| Compound | Symmetry | Method | Result | measured |
|---|---|---|---|---|
| Ti3B3N | Cmcm, No. 63 | r2SCAN+rVV10 | density 4.81 g/cm3; E_compound − E_competing phases 19 meV per atom; cohesive energy 6.81 eV atom⁻¹; electronic DOS g(E_F) 0.28 per eV per atom | - |
| Co5Ga | P-62m, No. 189 | r2SCAN | density 9.07 g/cm3; E_compound − E_competing phases 44 meV per atom; cohesive energy 4.43 eV atom⁻¹; electronic DOS g(E_F) 0.48 per eV per atom | - |
| Na2Ga2GeS6 | Fdd2, No. 43 | r2SCAN | density 2.86 g/cm3; E_compound − E_competing phases -28 meV per atom; cohesive energy 3.63 eV atom⁻¹ | density = 2.944 g/cm³ (orthorhombic, from X-ray cell) |
| Sr6Y3Cu8FeO22 | Pmm2, No. 25 | r2SCAN+U | density 5.78 g/cm3; E_compound − E_competing phases 41 meV per atom; electronic DOS g(E_F) 0.24 per eV per atom | - |
| BaCdO2 | Pnma, No. 62 | r2SCAN+rVV10 | density 7.02 g/cm3; E_compound − E_competing phases -21 meV per atom; cohesive energy 4.43 eV atom⁻¹ | - |
| V2B | I4/mcm, No. 140 | r2SCAN | density 5.99 g/cm3; E_compound − E_competing phases 54 meV per atom; cohesive energy 5.76 eV atom⁻¹; electronic DOS g(E_F) 0.58 per eV per atom | - |
| ZnAlON | Pna21, No. 33 | r2SCAN | density 4.59 g/cm3; E_compound − E_competing phases -11 meV per atom; cohesive energy 4.86 eV atom⁻¹ | - |
| Ag2MgSnTe4 | I-42m | r2SCAN+rVV10 | density 5.46 g/cm3; E_compound − E_competing phases 42 meV per atom; cohesive energy 3.04 eV atom⁻¹ | - |